| compound | system | functional | remark | log10 of the unblocked reaction probability per gas-surface encounter at 300 °C (no blocking by the layer) |
|---|---|---|---|---|
| the reaction Ir(EtCp)(chd)* → Ir(EtCp)* + chd* on Ir(111) precovered with 5.0 O per nm² | 1.61 nm² cell, chd: 1,3-cyclohexadiene | harmonic transition-state theory on optB88-vdW//rev-vdW-DF2 | the same calculation in rev-vdW-DF2 missed its lab check on clean surfaces' barriers; the path may rise further; any barrier to entering the layer is left out; only an estimate, as no saddle converged; may be too fast, as any rise to the separated fragments isn't counted | 0.0 |